1. Ge7Si5 (#156), Al substituting for Si (site 2 of 5), 1 in 15: PET-OMat-S (machine-learned potential) substitutional energy 0.24 eV
2. ordered SnS1.5Te0.5 (#156), Bi substituting for Te, 1 in 4: PET-MAD-S 1.6 (machine-learned potential) (remark: doubtful: it includes the strain energy of another functional's geometry) substitutional energy 0.30 eV
3. ordered In0.6Ga0.4 (#139), Sn substituting for In (12-fold site), 1 in 15: PBE (remark: doubtful) substitutional energy 0.17 eV
4. ZrHfGe2O8 (#82), Al substituting for Ge (site 2 of 2), 1 in 4: WC (remark: doubtful: it includes the strain energy of another functional's geometry) substitutional energy -1.61 eV
5. Ga2Al3 (C2/m), Zn substituting for Ga, 1 in 16: PET-MAD-S 1.6 (machine-learned potential) substitutional energy -0.11 eV
6. NbHf5CN5 (#156), vanadium substituting for Hf (site 4 of 5), 1 in 15: r2SCAN+D3(BJ)-ATM (remark: doubtful: it includes the strain energy of another functional's geometry) substitutional energy 1.60 eV
7. 4H-silicon carbide (#186), Al substituting for Si (site 2 of 2), 1 in 16: MS2 (remark: doubtful: it includes the strain energy of another functional's geometry) substitutional energy 1.72 eV
8. In3Ag5 (#164), Pb substituting for Ag (site 2 of 3), 1 in 20: r2SCAN (remark: doubtful) substitutional energy 0.21 eV
9. ZnCdMgS3 (#156), Br substituting for S (next to 3 Cd and 3 Zn), 1 in 12: PBEsol substitutional energy 0.32 eV
10. magnesium tin nitride (#160), O substituting for N (next to 3 Mg and 1 Sn), 1 in 14: PBE+D3 (remark: doubtful: it includes the strain energy of another functional's geometry) substitutional energy -3.18 eV
11. ZnMn2Se4 (I41/amd), Mg substituting for Zn, 1 in 4: PBE substitutional energy -0.92 eV
12. TiHfGe2Si2 (#22), Mn substituting for Ti, 1 in 6: MACE-MPA-0 (machine-learned potential) substitutional energy 1.63 eV
13. HfSTe (#156), As substituting for S, 1 in 9: r2SCAN+D3(BJ) substitutional energy 2.00 eV
14. permingeatite (Cu3SbSe4), Si substituting for Sb, 1 in 4: PBE+D3(BJ) (remark: doubtful: it includes the strain energy of another functional's geometry) substitutional energy -0.92 eV
15. Pt3TeSe5 (#156), Al substituting for Pt (site 2 of 3), 1 in 12: PET-MAD-S 1.6 (machine-learned potential) (remark: doubtful: it includes the strain energy of another functional's geometry) substitutional energy -1.03 eV
16. Ba2TiRuO6 (Fm-3m), V substituting for Ti, 1 in 4: r2SCAN (remark: doubtful) substitutional energy 2.05 eV
17. Zn4SnSiO8 (F-43m), P substituting for O (1-fold site), 1 in 32: r2SCAN+rVV10 (remark: doubtful: it includes the strain energy of another functional's geometry) substitutional energy 5.95 eV
18. disilicon dinitride oxide (#36), Ga substituting for Si, 1 in 12: PBE substitutional energy 4.09 eV
19. HfPtSi (Pnma), Ti substituting for Hf, 1 in 8: LDA (remark: doubtful: it includes the strain energy of another functional's geometry) substitutional energy 0.36 eV
20. ordered RuGe0.75Si0.25 (#146), Bi substituting for Si, 1 in 4: r2SCAN (remark: doubtful) substitutional energy 3.17 eV
21. calcium sulphide (#216), P substituting for S, 1 in 16: WC (remark: doubtful: it includes the strain energy of another functional's geometry) substitutional energy 3.73 eV
22. tin monophosphide (#164), Bi substituting for Sn, 1 in 18: MACE-MPA-0 (machine-learned potential) substitutional energy 0.49 eV
23. AuGa2 (Fm-3m), Hg substituting for Ga, 1 in 16: r2SCAN substitutional energy 0.75 eV
24. Ga3Al3As3SbP2 (P31m), Zn substituting for Ga, 1 in 9: r2SCAN (remark: doubtful) substitutional energy 0.82 eV